Computed values

- Ni₃CuAl₂ (Cmmm, no. 65), neutral point defect V(Al), periodic cell with 36 atoms: HSE density of states within about 0.4 eV of the Fermi level 0.302 states/eV per atom
- MgV₄AlC₂ (P6̄m2, no. 187): HSE density of states within about 0.4 eV of the Fermi level 0.462 states/eV per atom
- Sr5Ga2Sb (Fmmm): r²SCAN+D3(BJ) density of states within about 0.4 eV of the Fermi level 0.806 states/eV per atom
- RhAl5 (I4/mcm): GGA-PBEsol density of states within about 0.4 eV of the Fermi level 0.343 states/eV per atom
- Mg2Pd5P2 (P4/mmm), Ag substituting for Pd (14-fold site), 1 in 20: r²SCAN+SOC density of states within about 0.4 eV of the Fermi level 0.218 states/eV per atom
- NaInGe (F4̄3m, no. 216): AM05 density of states within about 0.4 eV of the Fermi level 0.105 states/eV per atom
- TaSn₂ (Fddd, no. 70): r²SCAN density of states within about 0.4 eV of the Fermi level 0.471 states/eV per atom
- Y₈Ge₃SbTe₄ (R3̄m, no. 166), neutral point defect Nᵢ, periodic cell with 32 atoms: HSE12 density of states within about 0.4 eV of the Fermi level 0.119 states/eV per atom
- ordered BaIn₀.₅Ga₁.₅ (Fmmm, no. 69): r²SCAN+D3(BJ) density of states within about 0.4 eV of the Fermi level 0.548 states/eV per atom
- ω-tungsten diboride, point defect Au(W), on 1 of 16 sublattice sites: HSE density of states within about 0.4 eV of the Fermi level 0.208 states/eV per atom
- ordered In₀.₃₇₅Al₀.₆₂₅P₀.₇₅Sb₀.₂₅ (Cm, no. 8), neutral point defect V(P) (site 1 of 6), periodic cell with 48 atoms: GGA-PBEsol density of states within about 0.4 eV of the Fermi level 0.114 states/eV per atom
- Pd₃Ag₅ (Cmmm, no. 65), point defect Au(Ag) (site 2 of 3), on 1 of 20 sublattice sites: GGA-PBEsol density of states within about 0.4 eV of the Fermi level 0.444 states/eV per atom
- ZrPtGa₂ (Pnma, no. 62), neutral point defect V(Ga) (next to 3 Ga, 2 Pt and 4 Zr), periodic cell with 32 atoms: r²SCAN density of states within about 0.4 eV of the Fermi level 0.333 states/eV per atom
- Bi₂AsTe (R3̄m, no. 166), neutral point defect V(Bi), periodic cell with 32 atoms: r²SCAN density of states within about 0.4 eV of the Fermi level 0.451 states/eV per atom
- Sr₅Pt₂Sn (I4/mcm, no. 140): HSE density of states within about 0.4 eV of the Fermi level 0.487 states/eV per atom, shear modulus (Hill average) 16.02 GPa, Young's modulus (Hill average) 41.44 GPa, elastic constant C11 52.36 GPa, elastic constant C12 29.85 GPa, elastic constant C13 23.07 GPa
- Sb₂AsSe₂ (C2/m, no. 12), point defect Sn(Sb) (3-fold site), on 1 of 12 sublattice sites: rVV10 density of states within about 0.4 eV of the Fermi level 0.212 states/eV per atom